Simulation summary

Compound  Case  Method  Remark  Result
CHOH adsorbed on Ru(10-15) precovered with 2.2 tmm per nm²  1.35 nm² cell, tmm: trimethylenemethane  rev-vdW-DF2  this method missed its lab check on clean surfaces; the layer rearranges into a lower form than its reference; the layer has a lower arrangement that the search missed; the search may have missed a lower arrangement of the layer  E_form (ref. CH4(g), H2O(g), H2(g)) 0.88 eV; adsorption energy difference from the bare surface (positive if weaker) 0.03 eV
HCO adsorbate on Ir(100)  -  optB88-vdW//rev-vdW-DF2  the same calculation in rev-vdW-DF2 missed its lab check  E_form (ref. CH4(g), H2O(g), H2(g)) 0.74 eV
C2H5 adsorbed on Rh(111) precovered with 6.0 Cl per nm²  1.01 nm² cell  optB88-vdW//rev-vdW-DF2  the same calculation in rev-vdW-DF2 missed its lab check on clean surfaces  ΔE_form (ref. CH4(g) and H2(g)) 1.05 eV; adsorption energy difference from the bare surface (positive if weaker) 0.14 eV